Computed values

## amorphous indium-germanium-antimony-selenium (16 at.% In, 25 at.% Ge, 11 at.% Sb and 48 at.% Se)
r2SCAN with HSE06's shift results
remark: a learned potential made the glass; this method failed a lab check: Tauc gap, between like materials
theoretical E$_{Tauc}$: 0.605 eV

## a-Al$_{24.3}$Hf$_{13.1}$O$_{62.6}$
r2SCAN with HSE06's shift results
remark: a learned potential made the glass
theoretical E$_{Tauc}$: 5.788 eV
index of refraction at 633 nm: 1.850

## a-Al$_{27.5}$Ba$_{9.4}$Si$_{4.1}$O$_{58.9}$
r2SCAN with HSE06's shift results
remark: a learned potential made the glass
theoretical E$_{Tauc}$: 5.646 eV
index of refraction at 633 nm: 1.659

## amorphous Si66Mg34 oxynitride with 21% N
r2SCAN with HSE06's shift results
remark: a learned potential made the glass
theoretical E$_{Tauc}$: 5.644 eV
index of refraction at 633 nm: 1.667

## a-Zr$_{17.2}$Hf$_{14.2}$La$_{6.9}$O$_{38.9}$N$_{22.8}$
r2SCAN with HSE06's shift results
remark: a learned potential made the glass
theoretical E$_{Tauc}$: 3.350 eV
index of refraction at 633 nm: 2.418

## a-Hf$_{18.2}$Ta$_{11.1}$Ba$_{3.3}$O$_{67.4}$
r2SCAN with HSE06's shift results
remark: a learned potential made the glass
theoretical E$_{Tauc}$: 4.874 eV
index of refraction at 633 nm: 2.072

## a-Al$_{35.9}$Ca$_{6.4}$Sr$_{3.7}$O$_{34}$N$_{20}$
r2SCAN with HSE06's shift results
remark: a learned potential made the glass
theoretical E$_{Tauc}$: 4.208 eV
index of refraction at 633 nm: 1.854

## a-Y$_{26.7}$Sr$_{17.8}$O$_{51.1}$N$_{4.4}$
r2SCAN with HSE06's shift results
remark: a learned potential made the glass
theoretical E$_{Tauc}$: 3.516 eV
index of refraction at 633 nm: 1.991

## amorphous germanium-antimony-tellurium (36 at.% Ge, 32 at.% Sb and 32 at.% Te)
r2SCAN with HSE06's shift results
remark: a learned potential made the glass; this method failed a lab check: Tauc gap, between like materials
theoretical E$_{Tauc}$: 0.239 eV

## amorphous germanium-antimony-tellurium-selenium (19 at.% Ge, 28 at.% Sb, 32 at.% Te and 21 at.% Se)
r2SCAN with HSE06's shift results
remark: a learned potential made the glass; this method failed a lab check: Tauc gap, between like materials
theoretical E$_{Tauc}$: 0.592 eV

## amorphous Hf53La47 oxynitride with 49% N
r2SCAN with HSE06's shift results
remark: a learned potential made the glass
theoretical E$_{Tauc}$: 3.100 eV
index of refraction at 633 nm: 2.430

## a-Si$_{23.9}$Mg$_{10.8}$B$_{2.6}$O$_{62.6}$
r2SCAN with HSE06's shift results
remark: a learned potential made the glass
theoretical E$_{Tauc}$: 6.393 eV
index of refraction at 633 nm: 1.547

## amorphous Al55Y24Si21 oxynitride with 44% N
r2SCAN with HSE06's shift results
remark: a learned potential made the glass
theoretical E$_{Tauc}$: 4.373 eV
index of refraction at 633 nm: 1.944

## a-Si$_{22.9}$Zr$_{8.1}$Al$_{5.9}$O$_{47.3}$N$_{15.8}$
r2SCAN with HSE06's shift results
remark: a learned potential made the glass
theoretical E$_{Tauc}$: 3.941 eV
index of refraction at 633 nm: 1.826

## amorphous germanium-sulfur (26 at.% Ge and 74 at.% S)
r2SCAN with HSE06's shift results
remark: a learned potential made the glass; this method failed a lab check: Tauc gap, between like materials
theoretical E$_{Tauc}$: 2.281 eV

## a-Si$_{24.7}$Mg$_{8.2}$B$_{6.3}$O$_{48}$N$_{12.8}$
r2SCAN with HSE06's shift results
remark: a learned potential made the glass
theoretical E$_{Tauc}$: 5.701 eV
index of refraction at 633 nm: 1.642

## amorphous Ge25Se45Te30
r2SCAN with HSE06's shift results
remark: a learned potential made the glass; this method failed a lab check: Tauc gap, between like materials
theoretical E$_{Tauc}$: 1.195 eV

## a-Ta$_{23.5}$W$_{4.5}$O$_{72.1}$
r2SCAN with HSE06's shift results
remark: a learned potential made the glass
theoretical E$_{Tauc}$: 4.229 eV
index of refraction at 633 nm: 2.063

## amorphous germanium-arsenic-selenium-sulfur (8 at.% Ge, 7 at.% As, 78 at.% Se and 7 at.% S)
r2SCAN with HSE06's shift results
remark: a learned potential made the glass; this method failed a lab check: Tauc gap, between like materials
theoretical E$_{Tauc}$: 1.545 eV

## a-Si$_{32.3}$Al$_{8.6}$O$_{22.5}$N$_{36.7}$
r2SCAN with HSE06's shift results
remark: a learned potential made the glass
theoretical E$_{Tauc}$: 4.956 eV
index of refraction at 633 nm: 1.854

## a-Sn$_{27.3}$In$_{7.3}$O$_{65.5}$
r2SCAN with HSE06's shift results
remark: a learned potential made the glass
theoretical E$_{Tauc}$: 2.129 eV
index of refraction at 633 nm: 2.102

## a-Ta$_{11.6}$Si$_{11}$Zr$_{8.8}$O$_{68.6}$
r2SCAN with HSE06's shift results
remark: a learned potential made the glass
theoretical E$_{Tauc}$: 5.067 eV
index of refraction at 633 nm: 1.876

## a-Al$_{21}$Si$_{13.6}$Zr$_{2.2}$O$_{63.2}$
r2SCAN with HSE06's shift results
remark: a learned potential made the glass
theoretical E$_{Tauc}$: 5.718 eV
index of refraction at 633 nm: 1.624

## amorphous Al94Zr6 oxynitride with 12% N
r2SCAN with HSE06's shift results
remark: a learned potential made the glass
theoretical E$_{Tauc}$: 5.028 eV
index of refraction at 633 nm: 1.772

## amorphous germanium-antimony-tellurium-selenium (23 at.% Ge, 27 at.% Sb, 26 at.% Te and 24 at.% Se)
r2SCAN with HSE06's shift results
remark: a learned potential made the glass; this method failed a lab check: Tauc gap, between like materials
theoretical E$_{Tauc}$: 0.691 eV

## a-Hf$_{13.8}$La$_{13.8}$Al$_{9.7}$O$_{62.8}$
r2SCAN with HSE06's shift results
remark: a learned potential made the glass
theoretical E$_{Tauc}$: 5.575 eV
index of refraction at 633 nm: 1.987

## amorphous Ta51Ti31Al18 oxide
r2SCAN with HSE06's shift results
remark: a learned potential made the glass
theoretical E$_{Tauc}$: 4.440 eV
index of refraction at 633 nm: 2.102

## a-Ta$_{17.1}$Si$_{10.4}$Hf$_3$O$_{69.5}$
r2SCAN with HSE06's shift results
remark: a learned potential made the glass
theoretical E$_{Tauc}$: 4.944 eV
index of refraction at 633 nm: 1.891

## amorphous Ge49Sb7Se22Te22
r2SCAN with HSE06's shift results
remark: a learned potential made the glass; this method failed a lab check: Tauc gap, between like materials
theoretical E$_{Tauc}$: 0.605 eV

## a-Al$_{18.8}$B$_{12.4}$Y$_{8.8}$O$_{60}$
r2SCAN with HSE06's shift results
remark: a learned potential made the glass
theoretical E$_{Tauc}$: 6.211 eV
index of refraction at 633 nm: 1.689

## a-Zr$_{29.3}$Ba$_6$O$_{64.7}$
r2SCAN with HSE06's shift results
remark: a learned potential made the glass
theoretical E$_{Tauc}$: 5.172 eV
index of refraction at 633 nm: 2.083

## amorphous arsenic-selenium (41 at.% As and 59 at.% Se)
r2SCAN with HSE06's shift results
remark: a learned potential made the glass; this method failed a lab check: Tauc gap, between like materials
theoretical E$_{Tauc}$: 1.538 eV